* SiH4* on Si-terminated NiSi2(111): detailed balance with unit sticking on optB88-vdW//rev-vdW-DF2 (remark: the same calculation in rev-vdW-DF2 missed its lab check on binding energies) log10 of the desorption rate constant in s⁻¹ at 200 °C 11.4, log10 of the desorption rate constant in s⁻¹ at 300 °C 11.7, log10 of the desorption rate constant in s⁻¹ at 400 °C 11.9
* cyclic adsorbate cyclo[CH2CH2CH2CH2CHCH] on a Mo(321) slab: detailed balance with unit sticking on r2SCAN+rVV10//rev-vdW-DF2 (remark: the same calculation in rev-vdW-DF2 missed its lab check on binding energies) log10 of the desorption rate constant in s⁻¹ at 200 °C -6.1, log10 of the desorption rate constant in s⁻¹ at 300 °C -2.0, log10 of the desorption rate constant in s⁻¹ at 400 °C 0.9
* Al(EtCp)I2 adsorbed on Al/Ir-terminated IrAl(110): detailed balance with unit sticking on r2SCAN+rVV10//rev-vdW-DF2 (remark: the same calculation in rev-vdW-DF2 missed its lab check on binding energies) log10 of the desorption rate constant in s⁻¹ at 200 °C -24.0, log10 of the desorption rate constant in s⁻¹ at 300 °C -16.4, log10 of the desorption rate constant in s⁻¹ at 400 °C -11.1
* cyclic adsorbate cyclo[CH2CH2CH2CH2CHCH] on a Ru(10-15) slab: detailed balance with unit sticking on RPBE//rev-vdW-DF2 (remark: the same calculation in rev-vdW-DF2 missed its lab check on binding energies) log10 of the desorption rate constant in s⁻¹ at 200 °C 10.5, log10 of the desorption rate constant in s⁻¹ at 300 °C 11.7, log10 of the desorption rate constant in s⁻¹ at 400 °C 12.4